Compound	Symmetry	System	Method	Remark	Result
gas-phase reaction Si(NMe2)3 → Si(NMe2)2 + NMe2	-	-	PBE0-D3(BJ)	-	Si-N bond length to the leaving ligand in the reactant 1.728 Å; total Wiberg-Mayer bond index to the leaving ligand 0.89; relaxed stretching force constant of the bond being broken 370 N/m; Bader fragment charge of the leaving ligand before dissociation -0.76 e; non-ZPE-corrected dissociation energy to fragments in their unrelaxed geometries 252 kJ/mol
the reaction Rh(acac)(CO)2(g) + 19/4 O2(g) → Rh(s) + 3 CO2(g) + 4 CO(g) + 7/2 H2O(g)	-	acac: acetylacetonate	ωB97M(2) with measured sublimation enthalpies	the same calculation in ωB97M-V missed its lab check	enthalpy change of the reaction at 298 K -18.27 eV
wurtzite ZnO with lanthanum substituted on 12.5% of cation sites and a compensating cation-vacancy concentration of 6.25% of cation sites	-	unstressed single-domain crystal, disorder represented by a single Zn39La6O48 quasirandom cell	HSE	not checked against measurements	e33 1.13 C/m2; e31 -0.48 C/m2; e15 -0.46 C/m2; effective piezoelectric stress coefficient e31,f of a clamped film -1.05 C/m2
*MoO2F2 → *MoO2F + *F over Mo(111)	-	-	r²SCAN+rVV10//rev-vdW-DF2	this method puts whole depositions too far uphill	ΔE of reaction with adsorbates at infinite separation -0.31 eV
bare silicon (001) wafer surface, 2×1 reconstructed	-	neutral Pb atom on Si's site, periodic surface cell, 2.36 nm²	r²SCAN+rVV10	-	average Pb–host bond length in the topmost atomic layer 2.77 Å; mean Pb–host bond length d_avg at a site in the second atomic layer 2.69 Å; mean length of the Pb atom's bonds to the host (in the third atomic layer (between the dimer rows)) 2.62 Å; mean length of the Pb atom's bonds to the host (in the third atomic layer (under a dimer row)) 2.81 Å; mean length of the Pb atom's bonds to the host (in the fourth atomic layer (between the dimer rows)) 2.61 Å; mean length of the Pb atom's bonds to the host (in the fourth atomic layer (under a dimer row)) 2.59 Å
an O vacancy holding one H in amorphous Ga-Zn oxide (Ga:Zn = 2:1)	-	24 sampled sites that can trap electrons, Fermi level at the conduction band minimum	HSE	a learned potential made the glass; not checked against measurements	fraction of sites with stable charge state +1 83 %; fraction of sites with stable charge state -1 17 %
dissociative (e,2e) ionization of gas-phase RhH(PF3) to PF3⁺ and neutral RhH	-	-	r²SCAN-D4//ωB97X-D3(BJ)	not checked against measurements	0 K thermochemical limit for the reaction 13.29 eV
1,3-dimethylimidazol-2-ylidene adsorbed on amorphous Si3N4 with 4.3 NH2 and 4.3 NH per nm²	-	adsorbed without dissociation, 0.86/nm²	ωB97M-V//r²SCAN+rVV10	not checked against measurements; one small patch, and a learned potential made the glass; the surface is metastable, as it has a lower form	adsorption energy, defined as E(adsorbate/surface) − E(surface) − E(free adsorbate) -0.94 eV
C2/m β-Ga2O3 with 2.5% Ce substitution on the Ga sublattice (9.5×10²⁰ dopants/cm³)	-	r2SCAN cell dimensions of the dopant-free crystal, periodic neutral dopants on 6-coordinate sites with O ligands, spin-orbit effects excluded	r²SCAN	not checked against measurements; dopant states pin the Fermi level, so the carrier count is an estimate	rigid-band Fermi level above the CBM of the pristine host at the same electron density 0.532 eV; rigid-band density of states at the Fermi level of the undoped host at the same electron concentration 9.2e+20 per eV per cm³
pair of bare W(110) and, as its reference, amorphous SiO2 with 4.1 OH/nm²	-	initial uptake of HfCl4 after the inhibitor hexafluoroacetylacetone (enol) (100 Pa; a full layer wherever it stays), 10 Pa precursor partial pressure	transition-state theory on rev-vdW-DF2//r²SCAN+rVV10 (no better than guessing on published processes)	this method missed its lab check on sticking probabilities; first steps on ideal surfaces, not a film's selectivity; one patch of a glass that a learned potential made; the limits are for a further step that takes 1 s or no time; the slab has a lower form; this approach missed its lab check on selectivity; uptake on W(110) is rough	lower limit of log10 of the uptake-rate ratio W(110)/SiO2 at 150 °C -3.8; lower limit of log10 of the uptake-rate ratio W(110)/SiO2 at 250 °C -6.1; lower limit of log10 of the uptake-rate ratio W(110)/SiO2 at 350 °C -7.3; orders of magnitude by which uptake on W(110) is faster than on SiO2 at 150 °C, upper limit 0.1; orders of magnitude by which uptake on W(110) is faster than on SiO2 at 250 °C, upper limit 0.4; orders of magnitude by which uptake on W(110) is faster than on SiO2 at 350 °C, upper limit 1.0
wurtzite CdS	-	Mo incorporated on the Cd sublattice	HSE	-	ZPL for capture of a valence-band hole (initial charge state +1) 1.31 eV; Franck–Condon shift for hole capture at charge +1 0.56 eV; average phonon energy for hole capture in charge state +1 34 meV; lower bound on the HR factor for hole capture at charge +1 16.3; classical hole capture barrier (q = +1) 0.25 eV; luminescence peak if a centre of charge +1 captures a hole radiatively 0.75 eV
borophosphosilicate glass with three B and two P to 14 Si (modelled as Si28B6P4O75)	-	one HCl molecule	transition-state theory on r²SCAN on r²SCAN+rVV10 geometries	not checked against measurements; the glass is a bond-switching model; may hold only below about 10^4 Pa; for the intact gas, which may also react with the glass; uncertain by an order of magnitude or more; a real film may be far more permeable; in some cells the gas reacts beyond the saddle, or the top is approximate, as no saddle converged	log10 permeability in mol/(m s Pa) at 25 °C (dilute-gas limit, median of 5 cells) -37.2
single-atom Sn on a free-standing graphene monolayer with a 4-atom vacancy (central C + 3 first neighbours)	-	-	HSE06+rVV10 on r²SCAN+rVV10 geometries	the same calculation in r2SCAN+rVV10 missed its lab check; a lower path may be missing	energy of the transition state for crossing the sheet, with the free atom as zero -0.98 eV; energy of the penetration transition state referenced to the adatom on the pristine sheet -0.52 eV
dissociative (e,2e) reaction of gas-phase ZnI yielding Zn⁺ and atomic I	-	-	ωB97M-V//ωB97X-D3(BJ)	not checked against measurements	0 K thermochemical limit for the reaction 10.41 eV
the gas-phase ion-pair formation e⁻ + ZnH(OEt) → ZnH⁻ + OEt⁺ (rearranged) + e⁻	-	-	PBE0-D3(BJ)//ωB97X-D3(BJ)	not checked against measurements	0 K thermochemical limit for the reaction 9.11 eV
gaseous POI	-	name: iodooxophosphorus	ωB97M-V//ωB97X-D3(BJ)	-	iodine 5p content of the orbital vacated by vertical electron removal 80 %; phosphorus 3p content of the orbital vacated by vertical electron removal 6 %; phosphorus 3s content of the orbital vacated by vertical electron removal 6 %; oxygen 2p content of the orbital vacated by vertical electron removal 5 %; √⟨r²⟩ of the orbital emptied upon vertical ionization 1.8 Å
Si	-	complex formed by B at a substitutional site and Pt at a substitutional site, charge +1, atom: Si with 1 Pt at 2.38 Å and 3 Si at 2.38 to 2.39 Å, 2.4 Å from the defect	r²SCAN ΔSCF	such values missed their lab check; one k-point can split like atoms by about 0.3 eV; the frozen core may make Si's shifts 10 to 20% too large	initial-state term of ΔE_B(Si 2p) (defective minus perfect crystal) 0.77 eV
gas-phase dissociation ZnMe(OAc) → ZnMe + OAc	-	-	r²SCAN-D4//ωB97X-D3(BJ)	not checked against measurements	bond cleavage energy at 0 K 4.19 eV
clean (110)-oriented NiAl surface	-	Si atom (bonded to H and N, and to 2 Ni of the surface) of intact adsorbed SiH3(NEt2), adsorbed at a surface density of 1.08 × 10¹⁴ per cm²	r²SCAN ΔSCF on r²SCAN+rVV10 geometries	its lab check passed, but had no case like this	Si 2p3/2 core-electron binding energy (CEBE) from E_F on a scale anchored to one measured line 100.67 eV
gas-phase reaction CH3CN → CH2CN + H	-	-	a collision-limit estimate on CCSD(T)//PBE0-D3(BJ) with Lindemann falloff	not checked against measurements	log k upper limit (base 10, k in s⁻¹) at 300 °C and 100 Pa N2 -21.3
diamond-cubic Ge	Fd-3m	Pt on Ge's site, neutral	HSE06 (partly with r²SCAN force constants) + T-matrix and Boltzmann transport	the same calculation in r2SCAN missed its lab check; rough, as its electronic state depends on the k-points; rough, as an atom is too loosely held to be harmonic; the force constants are rough	lattice thermal conductivity at 300 K for a defect concentration of 1 × 10¹⁷ cm⁻³ 64.0 W/m·K; lattice thermal conductivity κ_L (300 K, 1e18 defects/cm³) 56.9 W/m·K; lattice heat conductivity for 1 × 10¹⁹ defects per cubic centimeter at 300 K 39.9 W/m·K; κ_latt(300 K) at a defect concentration of 1×10²⁰ cm⁻³ 15.8 W/m·K; phonon heat conductivity for 1 × 10²¹ defects per cubic centimeter at 300 K 3.16 W/m·K
HfC	Fm-3m, #225	(111) CTB centred on a cation layer	PBEsol on r²SCAN geometries	not checked against measurements	planar fault energy 820 mJ/m²
Au2TiAl	Fm-3m, #225	structure optimized with r2SCAN	r²SCAN	the lattice has imaginary phonons at 295 K in one or more functionals	ρλ at constant λ 13.4 ×10⁻¹⁶ Ω m²
amorphous InGaZnO4	-	O atom (bonded to 3 In; 3.06 Å from the defect) at interstitial H (charge -1; as H on metal; nearest metals Zn at 1.6 Å, In at 2.1 Å, Zn at 2.8 Å, In at 3.0 Å and Ga at 3.3 Å)	r²SCAN	not checked against measurements; a learned potential made the glass; usually not the lowest form at this charge; without the cell's charged background, about 0.2 eV higher per unit of positive charge; with the core hole its sign may differ	initial-state chemical shift of the O 1s binding energy from its mean in the defect-free film -0.50 eV; O 1s BE shift (initial state only, same atom, defective minus pristine) 0.02 eV
Cu(100) with 3.9 I per nm² on its terrace	-	etch step *CuI + *I → CuI2(g) (the Cu is an adatom, and takes I from the terrace), 1.01 nm² cell	RPBE//r²SCAN+rVV10	not checked against measurements; the open-shell product is less sure	maximum energy climb along the path through desorption, from any state to a later one 1.59 eV
HfZrO4	Pc	Cu on Hf's site, polar orthorhombic phase, Hf and Zr in alternate (001) planes, charge -2, spin 1/2, about C1 symmetry, nucleus: O with 1 Cu at 1.99 Å, 1 Hf at 2.08 Å and 1 Zr at 2.09 Å, 1.99 Å from the atom with the most spin, mean of 2 alike	HSE	-	a_iso(¹⁷O) -39.3 MHz; b(¹⁷O) in A∥ = a + 2b -10.5 MHz; spin density integrated over the atom's Voronoi cell 0.059 electrons; integrated s spin density inside the atomic PAW sphere 0.005 electrons; atomic p spin population ρ_p (PAW sphere) 0.050 electrons
Ce-doped polar orthorhombic HfO2 (Pca2₁) with Ce on 6.25% of cation sites	-	(001) thin film under -1% epitaxial strain, equal biaxial, one Hf30Ce2O64 SQS supercell, single-domain, Cartesian 1 along the longest lattice vector of the polar cell, 3 along +P with fluorite as the zero of polarization	r²SCAN+rVV10	not checked against measurements	elastic modulus C11 432 GPa; elastic modulus C22 415 GPa; elastic modulus C33 414 GPa; elastic modulus C23 147 GPa; elastic modulus C13 136 GPa; elastic modulus C12 182 GPa
reaction WF5(g) → WF4(g) + F(g)	-	-	B2GP-PLYP-D3(BJ)//ωB97X-D3(BJ)	not checked against measurements	bond cleavage energy at 0 K 4.64 eV
gas-phase dissociative ionization e⁻ + OEt → C2H5 + O⁺ + 2 e⁻	-	parent molecule: ethoxyl radical	B2GP-PLYP-D3(BJ)//ωB97X-D3(BJ)	not checked against measurements; a structure keeps a stray imaginary mode	0 K thermochemical limit for the reaction 17.48 eV
amorphous TiO2 film surface with an areal OH density of 4.1/nm²	-	reaction [C5H13O2Si]* + Ru(tmm)(CO)3 → [C5H13O2Si]Ru(tmm)(CO)2* + CO (Ru(tmm)(CO)3 = tricarbonyl(trimethylenemethane)ruthenium) at a full inhibitor layer of trimethoxy(propyl)silane (bound by Si(nPr)(OMe)3 + H* → SiC5H13O2* + CH4O; 2.0 per nm²), less one molecule per cell,, 10 Pa gas pressure, 1.46 nm² cell	transition-state theory on optB88-vdW//r²SCAN+rVV10	not checked against measurements; one patch of a glass that a learned potential made; with estimated vibrations	log10 of the rate constant from the adsorbed state in s⁻¹ at 250 °C -7.6
reaction Ru(CH3)Cp(CO)2(g) + 5 NH3(g) → Ru(s) + 5 HCN(g) + 2 CO(g) + 7 H2(g) + CH4(g)	-	-	ωB97M-V with measured sublimation enthalpies	this method missed its lab check	enthalpy change of the reaction at 298 K 8.42 eV
RuCl2(CO)2* → RuCl(CO)2* + Cl* on the Al-terminated RuAl(100) surface	-	-	rev-vdW-DF2	this method missed its lab check; the barrier may be too low, as DFT didn't follow the whole path	E_TS − E_IS, with the adsorbed reactant as initial state 0.32 eV